First-principles data

| compound | symmetry | functional | elastic tensor component C44 [GPa] | elastic tensor component C55 [GPa] | elastic tensor component C66 [GPa] | elastic tensor component C15 [GPa] | elastic tensor component C25 [GPa] | elastic tensor component C35 [GPa] |
|---|---|---|---|---|---|---|---|---|
| C15H10AgN5O4 | P21 | r2SCAN+rVV10 | 5.0 | 3.6 | 9.2 | 0.1 | 1.8 | 4.5 |